First-principles data

BaCuPb2 [Cmcm, #63], on the lattice of BaCuSn2 by GGA-PBEsol → near-Fermi-level density of states (DOS, window half-width ≈ 0.2 eV) 0.446 states/eV per atom